formula; symmetry; case; functional; work function [eV]
ordered Hf0.25Zr0.75N(01-18); R-3m; -; r²SCAN; 2.14
L21 Cu2TiIn(110); -; -; r²SCAN; 4.70
Fe8Al3(10-14); R-3m; -; r²SCAN; 3.90
DyMnFe(013); Imma; -; r²SCAN; 3.41
Sc3Fe7B2(01-15); R-3m; -; r²SCAN; 3.71
MgPt7Ge2(116); I4/mmm; -; r²SCAN; 5.13
Bi3SbTe2; C2/c; (22-1) surface; r²SCAN+rVV10; 4.21
Ta2Co(101); I4/mcm; nonmagnetic calculation; r²SCAN; 4.32